Calculated properties

At the HSE06 level, a neutral Zr-on-Sn antisite in a sheet of ZrTiSnS6 (36-atom cell) shows an ionization energy of 6.95 eV.
According to LDA, a neutral vacancy on the Si sublattice in a sheet of SiTe2 (24-atom cell) has an ionization energy of 5.02 eV.
According to r2SCAN+rVV10, a sheet of Sb4SeTe5 (P2/m) (2 layers) has an ionization energy of 4.91 eV.
At the r2SCAN+D3(BJ) level, the (100) surface of K2CN2 (C2/m) (8.1 Å film) shows an ionization energy of 3.31 eV.